Calculated properties

Formula  Symmetry  Case  Functional  Remark  Result
silicon (Si)  -  N in an interstitial position adjacent to O in an interstitial position, charge +1, Cs symmetry  PBEsol at r2SCAN's lattice  -  average N–Si bond length (3 bonds of the defect N, 64-site supercell, single k-point) 1.744 angstrom; average O–Si bond length (2 bonds of the defect O, 64-site supercell, single k-point) 1.779 angstrom
4H-SiC  P63mc  Cl on C's site next to N on C's site, 4H polytype, charge 0, C1 symmetry  RPBE at r2SCAN's lattice  the structure may be metastable in r2SCAN  interatomic distance d_N–Si from the defect N, averaged over 3 adjacent Si atoms 1.765 angstrom